a free-standing (101) film of 4 cation layers cut from anatase (I41/amd) TiO2, 2×1 cell, with 1 × (O replaced by 2 F) on each face per 39 Å² cell / one-shot HSE06 on r2SCAN+rVV10 orbitals and geometries (remark: not checked against measurements; one-shot gaps come out too wide in this compound; the k-mesh can miss a band edge) / electron affinity referenced to the mean vacuum level of the two surfaces: 5.22 eV / calculated band gap (counting any surface states): 4.30 eV